Simulation summary

The reaction ethanedithiol → HS* + C2H4* + HS* (in which further bonds part too; ethanedithiol = 1,2-ethanedithiol) on bare Cu(111) (0.88 nm² cell, gas at 10 Pa) was studied in transition-state theory on rev-vdW-DF2//r2SCAN+rVV10 (remark: this method missed its lab check on sticking probabilities; other bonds change too; with estimated vibrations), where its log10(r_net / s⁻¹) per site at 150 °C, competing reactions neglected equals 4.1, its log10(r_net / s⁻¹) per site at 250 °C, competing reactions neglected equals 3.4, its log10(r_net / s⁻¹) per site at 350 °C, competing reactions neglected equals 1.1 and its log10(r_net / s⁻¹) per site at 450 °C, competing reactions neglected equals -0.9.
Within HSE06 on r2SCAN geometries, an In atom (bonded to 6 O; 2.76 Å from the defect) at an O vacancy holding two H (charge 0; as two H on metals; the missing O was bonded to 3 In; nearest metals In at 1.9 Å, In at 2.1 Å, In at 2.1 Å, In at 3.7 Å and In at 3.7 Å) in indium gallium oxide (amorphous, 3 In per 1 Ga) (remark: such values missed their lab check, which had only other elements; a learned potential made the glass) is found to have a C_Q(¹¹⁵In) of -208 MHz.
w-Al₀.₆₇Sc₀.₃₃N with 4.17% P on the anion sublattice (zero external stress, random alloy modelled by one Al₃₂Sc₁₆P₂N₄₆ SQS) was studied in DFT (r2SCAN), where its static dielectric constant in the c-plane, strain-clamped equals 9.89 and its clamped static relative permittivity along the c axis equals 12.92.
polar orthorhombic (Pca21) ZrO2 with Be on 3.12% of the cation sites and compensating vacancies on 1.56% of the O sites ((001) film at -2% biaxial strain, one quasi-random Zr31BeO63 cell, single domain, axis 1 the long one and 3 along the polarization as counted from fluorite) was studied in DFT-PBEsol (remark: not checked against measurements), where its C11 equals 395 GPa, its C22 equals 367 GPa, its C33 equals 382 GPa, its C23 equals 137 GPa, its C13 equals 133 GPa and its C12 equals 181 GPa.
Within DD-RSH-CAM, substitutional Nb on the Si site (Nb_{Si}) in β-Si₃N₄ (remark: this method missed its lab check on levels) is found to have a zero-phonon line for electron capture in charge state +1 of 3.79 eV, a lattice reorganization energy λ (e⁻ capture, initial q = +1) of 0.74 eV, an average phonon energy ⟨ħω⟩ for electron trapping at a defect of charge +1 of 115 meV, a S (Huang–Rhys, lower bound) for e⁻ capture at q = +1 of 6.4, a classical barrier height Eb for radiationless electron capture at defect charge +1 of 3.17 eV and a luminescence peak if a centre of charge +1 captures an electron radiatively of 3.06 eV.
Within HSE06 (relaxed in HSE06), fluorine interstitial (F_i) in a-In-Ga-Zn-O with In:Ga:Zn = 1:4:1 (fluoride when the charge is -1, with F bonds of 1.98 Å to Ga, 2.20 Å to In and 2.32 Å to a second Ga, Fermi level at the CB minimum, μ_F taken from ½F₂) (remark: a learned potential made the glass; not checked against measurements; one site in one model; includes a lasting rearrangement of the glass) is found to have an E_f (q = -1) of -3.67 eV.
parallel-stacked bilayer InSe halfway between the AbbA BccB and AbbA CaaC stackings (out-of-plane pressure of 0.5 GPa, stacking labeled bottom to top, anions in uppercase) was studied in DFT (LDA) (remark: not checked against measurements), where its energy (enthalpy) relative to AbbA BccB stacking equals 27.65 meV per unit cell and its d_int (distance between the layers' facing atomic planes) equals 2.939 Å.
An In atom (neighbours O at 2.10, 2.21, 2.27, 2.27, 2.27 and 2.43 Å; H at 2.31 Å; nearest metal Zn at 3.01 Å; 2.31 Å from the defect) at an O vacancy holding one H (charge 0; as H on metal; the missing O was bonded to 2 In and 1 Zn; nearest metals In at 1.8 Å, In at 1.9 Å, Zn at 2.2 Å, Zn at 2.5 Å and In at 3.5 Å) in InGaZnO₄ (amorphous, low density, 5.24 g/cm³) was studied in DFT (r2SCAN) (remark: not checked against measurements; a learned potential made the glass; this method's Ga and In couplings were 30 to 70% too small in two measured radicals; the isotropic part lacks core polarization; this form is never the stable one in HSE06), where its Fermi contact term for ¹¹⁵In equals 173 MHz, its principal ¹¹⁵In hyperfine coupling constant of least magnitude equals 170 MHz, its ¹¹⁵In hyperfine interaction along the principal axis of second-strongest coupling equals 170 MHz and its strongest principal hyperfine coupling to the indium-115 nucleus equals 179 MHz.